Calculated properties

HSEsol gives HfTaAlC (P-6m2) a calculated energy gap of 0.00 eV.

PBEsol+D3 gives KSnFI2 (P21/m) (biaxially strained by +3% in the (001) plane) a calculated energy gap of 2.38 eV.

evGW@r²SCAN gives BaSiP2O8 (C2/m) (under an applied pressure of 6 GPa) a calculated energy gap of 9.08 eV.

HISS gives Ga4PN3 (P63mc) a calculated energy gap of 2.57 eV.

DFT-HSE06 predicts that calcite calcium carbonate (biaxially strained by +2.25% in the (10-10) plane) has a calculated energy gap of 7.00 eV.

WC gives zinc blende beryllium selenide (+4.5% [001]/[110] shear strain) a calculated energy gap of 2.32 eV. Measurements on unstrained BeSe (F-43m) find a band gap of 4.0 eV.

r²SCAN+D4 gives Cs2AgAs (Cmcm) (biaxially strained by +1.5% in the (001) plane) a calculated energy gap of 1.30 eV.

DFT-HSE06 predicts that Y5InN6 (P2/m) (biaxially strained by +1.6% in the (010) plane) has a calculated energy gap of 1.59 eV.